DFT results

Fd-3m SrPd2(110) on Pnma MoO3(100) was studied in r²SCAN+rVV10 (remark: this method failed a lab check: work of separation), where its work of separation W_sep equals 2.10 J m-2.
Within r²SCAN+rVV10 with HSE06 band edges, CuPd(110) in contact with BaWO4(001) is found to have an electron Schottky barrier of 2.41 eV.
Within the Bethe-Salpeter equation (on r²SCAN's bands, from G0W0's gap), wurtsalt ZnZrN2 (gap: G0W0) is found to have a computed excitation energy of the lowest bright exciton (using the G0W0 quasiparticle gap) of 3.68 eV.
the monolayer α-In2Se3 (octahedral In down)/Ti3C2Cl2 interface was studied in r²SCAN+rVV10, where its rigid work of separation equals 0.272 J m-2, its out-of-plane spacing between the 2D layer and the electrode equals 3.42 Å, its contact work function equals 4.27 eV and its change in E_vac after adding the 2D layer equals -0.334 eV.
P63/mmc Ti3Al(0001) on Fd-3m MgAl2O4(111) was studied in r²SCAN+rVV10 (remark: this method failed a lab check: work of separation), where its work of separation W_sep equals 2.99 J m-2.
Pm-3m SrMg(110) on I4/mmm Ca4P2O(001) was studied in r²SCAN+rVV10, where its minimum interfacial distance equals 2.72 Å and its dipole potential step across the interface equals 0.945 eV.
bcc Na(110)/hexagonal Nb2AlC(0001) was studied in r²SCAN+rVV10, where its work of separation W_sep equals 1.48 J m-2, its minimum interfacial distance equals 3.05 Å and its work function of Na minus that of Nb2AlC equals -1.84 eV.
Within r²SCAN+rVV10 with HSE06 band edges, trigonal HfSe2(0001) on top of orthorhombic Ta3N5(001) is found to have a VBO (HfSe2 − Ta3N5) of -0.660 eV and a CBO (HfSe2 − Ta3N5) of -1.90 eV.
Fm-3m Al(100) on I4/mcm TlInTe2(100), fit 3 was studied in r²SCAN+rVV10 with HSE06 band edges (remark: this method failed a lab check: a barrier's change between two metals on one substrate), where its electron Schottky barrier equals 0.227 eV and its hole Schottky barrier equals 0.686 eV.
the monolayer HfS2/Pd(110) interface was studied in r²SCAN+rVV10, where its rigid work of separation equals 1.60 J m-2, its out-of-plane spacing between the 2D layer and the electrode equals 1.89 Å, its contact work function equals 4.85 eV and its change in E_vac after adding the 2D layer equals 0.498 eV.
Within r²SCAN+rVV10 with HSE06 band edges, a BiOCl/WSSe van der Waals heterostructure (remark: this method failed a lab check: barrier for holes) is found to have a VBO (WSSe − BiOCl) of 2.96 eV.
Within r²SCAN+rVV10 with HSE06 band edges, orthorhombic Ba2PdF6(100) on top of cubic RbCaF3(100) is found to have a VBO (Ba2PdF6 − RbCaF3) of 1.77 eV and a CBO (Ba2PdF6 − RbCaF3) of -2.92 eV.